Calculated properties

compound; system; theory; remark; result
Si(100)-(2×1), with one Cl on each dimer atom; etch step (*Si)2(*SiCl)Si• + CF4(g) → (*Si)2(*SiCl)SiF + CF3(g) (the dangling bond taking F from CF4), 1.18 nm² cell; HSE06-D3(BJ)//r2SCAN+rVV10; "this method missed its lab check on barriers; semilocal DFT tends to lower or remove radicals' barriers"; "activation energy E_a with respect to the adsorbed reactant state 1.43 eV; relative TS energy (separated reactants = 0) 1.30 eV; transition-state energy relative to the adsorbed products 1.51 eV; overall activation barrier including desorption (largest uphill energy difference from any state to a later one) 1.43 eV"
methyl-terminated amorphous SiO2 with residual OH (2.8 Si-CH3 and 1.4 OH per nm²), a model of SiOCH; reaction O-H* + Ru(EtCp)(NC4H4) → O-Ru(EtCp)* + pyrrole (Ru(EtCp)(NC4H4) = (ethylcyclopentadienyl)(pyrrolyl)ruthenium), lateral cell area: 1.45 nm²; ωB97M-V//r2SCAN+rVV10; "r2SCAN+rVV10 missed its lab check on barriers; one patch of a glass that a learned potential made; the slab may have a lower form"; "reaction barrier from the adsorbed state 1.35 eV; E_TS − E(separated reactants) 0.27 eV"
amorphous Si3N4 surface with 4.3 NH2 nm⁻² and 4.3 NH nm⁻²; reaction N-H* + GeH4 → N-GeH3* + H2, lateral cell area: 1.16 nm²; rev-vdW-DF2//r2SCAN+rVV10; "r2SCAN+rVV10 missed its lab check on barriers; its edge-sharing tetrahedra may be unusually reactive; one patch of a glass that a learned potential made; the slab has a lower form"; "reaction barrier from the adsorbed state 1.87 eV; E_TS − E(separated reactants) 1.57 eV"
clean Si(001) 2×1; reaction SiH3Cl(g) → SiH2Cl* + H* (dissociative adsorption) at the two atoms of one dimer (bare Ge and bare Ge), 2.36 nm² slab cell; rev-vdW-DF2//r2SCAN+rVV10; r2SCAN+rVV10 missed its lab check on barriers; "energy barrier measured from the adsorbed state 0.62 eV; saddle-point energy relative to the separated reactants 0.19 eV; reverse barrier height E_b,rev 1.61 eV; overall kinetic barrier (largest cumulative energy climb between any state and a later one) 0.62 eV"